{"formula": "Ba3MgGe2", "sg": "Ibam", "case": "(010) surface, 23.0 Å film", "xc": "HSE06", "calculated lowest direct bandgap [eV]": 0.519}
{"formula": "FrZnBi", "sg": "#187", "case": "(11-20) surface plane, film thickness 4.7 Å", "xc": "optPBE-vdW", "calculated lowest direct bandgap [eV]": 0.738}
{"formula": "Mg2ZnN2", "sg": "#12", "case": "(100) surface plane, film thickness 9.3 Å", "xc": "HSE06", "calculated lowest direct bandgap [eV]": 2.007}
{"formula": "Pb3TeO4I2", "sg": "#38", "case": "(010) surface plane, film thickness 5.7 Å", "xc": "r2SCAN+rVV10", "calculated lowest direct bandgap [eV]": 2.369}
{"formula": "CsLaSTe", "sg": "#160", "case": "(11-20) surface plane, film thickness 8.9 Å", "xc": "HSE06", "calculated lowest direct bandgap [eV]": 2.735}
{"formula": "CsBH4", "sg": "#216", "case": "(001) surface plane, film thickness 7.2 Å", "xc": "r2SCAN", "calculated lowest direct bandgap [eV]": 6.169}
{"formula": "Cd3SnSe4", "sg": "I-42m", "case": "(100) surface, 6.2 Å film", "xc": "HISS", "calculated lowest direct bandgap [eV]": 1.933}
{"formula": "MgZn4S4Te", "sg": "R3m", "case": "(11-20) surface, 3.9 Å film", "xc": "HISS", "calculated lowest direct bandgap [eV]": 4.233}
{"formula": "ordered Cd0.6Zn0.4Se0.4Te0.6", "sg": "#160", "case": "(11-20) surface plane, film thickness 8.7 Å", "xc": "HSE06", "calculated lowest direct bandgap [eV]": 2.241}
{"formula": "La2TaN3O", "sg": "#71", "xc": "HSE06", "calculated lowest direct bandgap [eV]": 1.263, "mh* (harmonic average over directions) [m0]": 0.380}
{"formula": "Fr2Se", "case": "(110) surface slab, thickness ≈ 15 Å", "xc": "HSE06", "calculated lowest direct bandgap [eV]": 1.998}
{"formula": "RbNa2SbO4", "sg": "#121", "xc": "HSE06", "calculated lowest direct bandgap [eV]": 4.547}
{"formula": "USb2O6", "sg": "C2/m", "xc": "HISS", "calculated lowest direct bandgap [eV]": 3.302}
{"formula": "MgHgZnTe3", "sg": "#8", "case": "(010) surface plane, film thickness 8.9 Å", "xc": "HSEsol", "calculated lowest direct bandgap [eV]": 2.267}
{"formula": "chloromagnesite (MgCl2)", "case": "two-dimensional crystal, layer count 2", "xc": "GW (G0W0 from r2SCAN)", "remark": "doubtful", "calculated lowest direct bandgap [eV]": 9.422, "experiment": "bulk MgCl2 (R-3m): band gap 9.2 eV"}
{"formula": "Cd2HgO3", "sg": "#44", "case": "(010) surface plane, film thickness 10.8 Å", "xc": "r2SCAN", "calculated lowest direct bandgap [eV]": 0.273}